DFT results

* Fe7Os (Im-3m): DFT (r2SCAN) formation energy 0.04 eV/atom
* C6H6ON2S2 (P21/c): r2SCAN+rVV10 formation energy -0.15 eV/atom
* Tl2MoOF5 (I4mm): HSE06+D3 formation energy -2.21 eV/atom
* Cd2Sb2O7 (Imma): hybrid DFT (HSE06) formation energy -1.36 eV/atom
* BiInTe (Pnma): r2SCAN+rVV10 formation energy -0.28 eV/atom
* Cd24Be7CrSe32 (P-43m): r2SCAN+rVV10 formation energy -0.73 eV/atom
* Ba3HfTa4O15 (P4/mbm): r2SCAN+rVV10 formation energy -3.40 eV/atom
* Au6InAl2 (C2/c): DFT (r2SCAN) formation energy -0.26 eV/atom
* ZrSnO4 (Cmmm): hybrid DFT (HSE06) formation energy -2.61 eV/atom
* HfNi4Pd (F-43m): DFT (r2SCAN) formation energy -0.43 eV/atom
* La4Zn3O9 (C2/c): DFT (r2SCAN) formation energy -2.74 eV/atom
* Ba2LaCu2TaO8 (P4/mmm): DFT (r2SCAN) formation energy -2.65 eV/atom